DFT results

At the HSE12s level, a Ca<sub>2</sub>MgIn<sub>6</sub>(11-20) slab (P-3m1, #164) (slab thickness = 9.6 Å) shows a theoretical energy band gap of 0.00 eV.
At the HSE level, TiTa2Ru5Al2 (P4/mmm) shows a compression modulus of 245 GPa.
According to BEEF-vdW, a neutral Au interstitial in InAu2Bi (Pm) (24-atom cell) has an electronic DOS in a window of about ±0.4 eV centered on the Fermi energy of 0.375 states/eV per atom.
At the GGA-PBEsol level, AgBiW2O8 (C2/m) shows an enthalpy of formation of -1.77 eV atom⁻¹.
At the PET-OMat-S (machine-learned potential) level, a neutral V<sub>N</sub> center in GaBNP (Pmc2<sub>1</sub>, #26) (32-atom supercell, referenced to the pure elements) shows an E<sub>f</sub> of 2.63 eV.
According to HSE, the (001) surface of MgCo4Ge6 (I-42m) (4.3 Å film) has an electronic DOS in a window of about ±0.2 eV centered on the Fermi energy of 0.488 states/eV per atom.
At the OFR2 level, CaMgIn (I4/mmm, #139) shows an electronic DOS in a window of about ±0.4 eV centered on the Fermi energy of 0.608 states/eV per atom.
According to MACE-MPA-0 (machine-learned potential), C substituting for As in In3AlN3As (Pm) (1 in 4) has a substitutional energy of 0.99 eV.
According to HSE, the (110) surface of Pd2GeSi (P4mm) (9.6 Å film) has a theoretical energy band gap of 0.00 eV.
According to r²SCAN, a K<sub>Hf</sub> center in Hf<sub>2</sub>Ge (I4/mcm, #140) (substitution level 1/16) has an electronic DOS in a window of about ±0.4 eV centered on the Fermi energy of 0.595 states/eV per atom.
At the HSEsol level, the (100) surface of CdZn2Te3 (Cmc21) (6.6 Å film) shows an ionization potential (IP) of 6.13 eV.
At the r2SCAN+rVV10 level, a Mo<sub>2</sub>CoNiSi<sub>2</sub>(11-20) slab (R3m, #160) (slab thickness = 7.7 Å) shows a surface energy γ of 2.21 J/m².
According to MN15, WMoSe3Te (P-3m1) has a theoretical widest band gap in the vicinity of the Fermi level of 2.604 eV and a theoretical E<sub>LUMO</sub> − E<sub>HOMO</sub> of 2.604 eV.
According to HSE, In3AlN4 (P3m1) has a theoretical widest band gap in the vicinity of the Fermi level of 0.969 eV and a theoretical E<sub>LUMO</sub> − E<sub>HOMO</sub> of 0.969 eV.
At the HSE level, a neutral Ti-on-Mo antisite (site 1 of 3) in TiMo3C2N2 (P3m1) (32-atom cell) shows an electronic DOS in a window of about ±0.4 eV centered on the Fermi energy of 0.233 states/eV per atom, a near-E<sub>F</sub> spin polarization of -9.80 %, a total magnetization of the cell of 4.548 μ_B and a maximum local spin moment of 0.550 μ_B.
At the HSE level, the (11-20) surface of Ru2CoCu (P-6m2) (5.2 Å film) shows a vacuum work function of 4.44 eV.